bare CoSi2(111) slab whose topmost trilayer is Si–Co–Si, O atom (in OH; bonded to H, and to Si of the surface) of reacted HCOOH (split into OH (on Si) and CHO (on Co and Si)), coverage 0.91 per nm² | RPBE ΔSCF on r²SCAN+rVV10 geometries (remark: not checked against measurements; other products may be lower) | XPS chemical shift of O 1s vs. O bonded to H and C in the free HCOOH molecule, corrected by adding the adsorbate-free surface's work function -4.34 eV
a-In-Zn-O (cation ratio In:Zn = 5:1), O atom (of a hydroxyl; neighbours In at 2.26 Å (which has 6 O), In at 2.32 Å (5 O), In at 2.41 Å (6 O); H at 0.990 Å; 0.99 Å from the defect) at interstitial H (charge +1; as a hydroxyl; nearest metals In at 2.6 Å, In at 2.7 Å, In at 2.9 Å, In at 3.0 Å and In at 3.2 Å) | HSE06 ΔSCF on r²SCAN geometries (remark: a learned potential made the glass; without the cell's charged background, about 0.2 eV higher per unit of positive charge) | O 1s core-level binding energy shift relative to the O average in the defect-free film 1.58 eV
amorphous SiO2 with an amorphous HfO2 overlayer, O atom (bonded to 1 Si at 1.63 Å and 2 Hf at 2.13 to 2.20 Å; 4.6 Å from the defect's centre; 1.0 Å into the amorphous HfO2 from the interface) at an O vacancy (charge -1; spin moment 1 μB; 3.1 Å into the amorphous SiO2 from the interface) in a stack | PBEsol ΔSCF on HSE06 geometries (remark: atoms' shifts narrowly missed their lab check; one small model of the interface; the mean of any spin-split line) | core-level shift (CLS) of O 1s from its mean binding energy inside the pristine (defect-free) amorphous HfO2 0.55 eV
sapphire (aluminum oxide), complex of C replacing O and a vacancy on the O sublattice (CO–VO), charge +2, atom: O with 1 C at 1.75 Å and 4 Al at 1.85 to 2.24 Å, 1.7 Å from the defect | PBEsol ΔSCF on r²SCAN geometries (remark: such values missed their lab check; less sure, as charge may have moved towards the hole) | O 1s BE shift vs. pristine crystal 1.82 eV
hydroxylated monoclinic HfO2(-111), with 2.3 terminal OH and 2.3 bridging OH per nm², O atom (in C6H18HfN3O3; bonded to H and O; donating an H bond to O) of the adsorbed product of the step O-Hf(NMe2)3* + O3 → O-Hf(NMe2)2(NMeCH2-OOOH)* (earlier: Hf(NMe2)4 binds at O-H and loses NMe2 as HNMe2), coverage 0.76 per nm² | HSE06 ΔSCF on r²SCAN+rVV10 geometries (remark: not checked against measurements; the product may have lower forms; less sure, as electrons probably drifted into a level that the hole pulls down) | O 1s binding energy shift relative to O bonded to O in gas-phase O3 -2.95 eV
InGaZnO4 (amorphous, low density, 4.75 g/cm³), O atom (of a hydroxyl; neighbours Zn at 2.05 Å (which has 5 O), In at 2.21 Å (5 O), In at 2.37 Å (6 O); H at 0.981 Å; 0.98 Å from the defect) at interstitial H (charge +1; as a hydroxyl; nearest metals In at 2.6 Å, In at 2.6 Å, Zn at 2.8 Å, In at 2.8 Å and Zn at 3.0 Å) | LAK ΔSCF on r²SCAN geometries (remark: a learned potential made the glass; without the cell's charged background, about 0.2 eV higher per unit of positive charge) | O 1s core-level binding energy shift relative to the O average in the defect-free film 1.36 eV
HfO2/SiO2 gate stack on Si(110), O atom (bonded to 2 Si at 1.60 to 1.61 Å with an angle of 141°; 2.6 Å into the amorphous SiO2 from the SiO2/HfO2 interface nearest the channel's lower face) in a stack | HSE06 ΔSCF (remark: atoms' shifts narrowly missed their lab check; one small model of the interface) | O 1s binding energy minus its mean inside the amorphous SiO2 on the top side of the channel -0.33 eV
hydroxylated wurtzite ZnO(0001) (5.6 bridging OH/nm²), O atom (in C2H5O3Zn; bonded to O and C) of the adsorbed product of the step O-ZnEt* + O3 → O-Zn(CH2CH2-OOOH)* (earlier: ZnEt2 binds at O-H and loses Et as C2H6), coverage 0.92 per nm² | HSE06 ΔSCF on r²SCAN+rVV10 geometries (remark: not checked against measurements; the slab has an unscreened polarization field; the product may have lower forms; less sure, as electrons probably drifted into a level that the hole pulls down) | O 1s binding energy shift relative to O bonded to O in gas-phase O3 -4.52 eV
amorphous Al2O3 on amorphous InGa3Zn2O8, O atom (bonded to 2 Al at 1.78 to 1.94 Å, 1 Zn at 1.99 Å and 1 Ga at 2.29 Å; 0.5 Å into the amorphous Al2O3 from the interface) in a stack | r²SCAN ΔSCF on HSE06 geometries (remark: atoms' shifts narrowly missed their lab check; one small model of the interface; includes this model's interface dipole) | ΔEB(O 1s) referenced to the average line position inside the a-InGa3Zn2O8 layer 0.28 eV
CH3-functionalized a-SiO2 with 4.1 Si-CH3 sites per nm², O atom (in C3H6O2; bonded to H and C; donating an H bond to O) of reacted EtCOOH (turned into C4H9O2 (with CH3 from the slab, on Si)), coverage 0.69 per nm² | r²SCAN ΔSCF on r²SCAN+rVV10 geometries (remark: not checked against measurements; one small patch, and a learned potential made the glass; other products may be lower) | core-level O 1s binding-energy shift (relative to O bonded to H and C in gaseous EtCOOH) -2.11 eV | initial-state part of the O 1s shift (relative to O bonded to H and C in gaseous EtCOOH) -1.21 eV | final-state (screening) part of the O 1s shift (relative to O bonded to H and C in gaseous EtCOOH) -0.90 eV
pristine InP(110), O atom (bonded to H and C, and to In of the surface) of intact adsorbed EtOH, coverage 0.68 per nm² | PBEsol ΔSCF on r²SCAN+rVV10 geometries (remark: not checked against measurements) | core-level O 1s binding-energy shift (relative to O bonded to H and C in gaseous EtOH) -0.81 eV
4H-SiC(11-20)/SiO2 interface structure, O atom (bonded to 2 Si at 1.63 to 1.64 Å with an angle of 125°; 2.8 Å from the defect's centre; 0.6 Å into the amorphous SiO2 from the interface) at a C dangling bond (backed by three Si) with added F (charge 0; 0.2 Å into the 4H-SiC from the interface) in a stack | HSE06 ΔSCF (remark: atoms' shifts narrowly missed their lab check; one small model of the interface) | change in the same atom's O 1s binding energy on introducing the defect -0.20 eV
amorphous Al2O3 with an amorphous HfO2 overlayer, O atom (bonded to 1 Al at 1.74 Å and 2 Hf at 1.99 to 2.76 Å; 3.2 Å from the defect's centre; 1.3 Å into the amorphous Al2O3 from the interface) at an O vacancy (charge -2; 0.5 Å into the amorphous Al2O3 from the interface) in a stack | r²SCAN ΔSCF on HSE06 geometries (remark: atoms' shifts narrowly missed their lab check; one small model of the interface) | change in the same atom's O 1s binding energy on introducing the defect -0.65 eV
amorphous In-Ga-Zn-O (In:Ga:Zn = 4:1:1), hydroxyl's O at an O vacancy holding two H (charge +2) | r²SCAN ΔSCF (remark: a learned potential made the glass; without the cell's charged background, about 0.2 eV higher per unit of positive charge; some sites include a lasting rearrangement of the glass) | mean O 1s binding energy of 4 sites minus that of all O atoms in the defect-free film 1.42 eV | Eb(O 1s, lowest of 4 sites) − Eb(O 1s, defect-free film mean) 1.24 eV | maximum ΔEB(O 1s) over 4 sites, referenced to the mean for O in the defect-free film 1.79 eV
amorphous In-Ga-Zn oxide (In:Ga:Zn = 3:1:2), O atom (neighbours Zn at 1.93 Å (which has 4 O), Zn at 2.11 Å (4 O), In at 2.18 Å (5 O), In at 2.33 Å (5 O); 2.49 Å from the defect) at an O vacancy (charge +2; the missing O was bonded to 1 In and 3 Zn; nearest metals Zn at 2.2 Å, In at 2.3 Å, Zn at 2.5 Å, Zn at 2.5 Å and Zn at 3.4 Å) | HSE06 ΔSCF on r²SCAN geometries (remark: not checked against measurements; a learned potential made the glass; without the cell's charged background, about 0.2 eV higher per unit of positive charge) | O 1s core-level binding energy shift relative to the O average in the defect-free film 0.21 eV
amorphous In-Ga-Zn-O (In:Ga:Zn = 2:3:1), O atom (neighbours Ga at 1.86 Å (which has 3 O), Zn at 1.89 Å (3 O), In at 2.11 Å (5 O); 2.09 Å from the defect) at an O vacancy holding one H (charge +1; as H on metal; the missing O was bonded to 2 In, 1 Ga and 1 Zn; nearest metals Ga at 1.8 Å, In at 2.1 Å, Zn at 2.5 Å, In at 2.5 Å and In at 3.6 Å) | r²SCAN ΔSCF (remark: not checked against measurements; a learned potential made the glass; without the cell's charged background, about 0.2 eV higher per unit of positive charge) | O 1s core-level binding energy shift relative to the O average in the defect-free film 0.26 eV